Computed values

Q: What does PBE give for RbNbF6 [R3m]?
A: The volume per atom is 33.2 Å³ per atom.